First-principles data

Q: What does DFT (LDA) give for tetragonal carbon disulfide (No. 136) (remark: doubtful)?
A: The hole conductivity effective mass (directional harmonic mean) is 0.953 m_0.

Task: estimate the DFT (LDA) result for Ge3Si4C5 (P3m1).
Answer: electronic DOS in a window of about ±0.4 eV centered on the Fermi energy 0.175 states/eV per atom

Q: What does DFT (r2SCAN) give for orthorhombic Sn$_{2}$SeTe (No. 31) (remark: doubtful: it includes the strain energy of another functional's geometry)?
A: The formation enthalpy is -0.34 eV/atom.

Q: What does hybrid DFT (HSE06) give for orthorhombic PdZn (No. 59)?
A: The formation enthalpy is -0.56 eV/atom.

Task: estimate the DFT-PBEsol result for wurtzite zinc telluride (No. 186).
Answer: relative total energy (P63/mmc phase taken as zero) -213.5 meV/atom

Task: estimate the WC result for Sc5Sb4Se (I4/m) (on the lattice of Sc5Sb4Te).
Answer: electronic DOS in a window of about ±0.2 eV centered on the Fermi energy 0.294 states/eV per atom

Q: What does EAM (force field) give for trigonal CoAg$_{4}$Cu$_{3}$ (No. 156)?
A: The volume per atom is 14.7 Å³ per atom.

Task: estimate the r²SCAN+D3(BJ) result for triclinic C$_{34}$H$_{20}$F$_{4}$O$_{2}$ (No. 2) (at 3 GPa).
Answer: lowest zone-center optical phonon frequency (negative if imaginary) 69.58 1/cm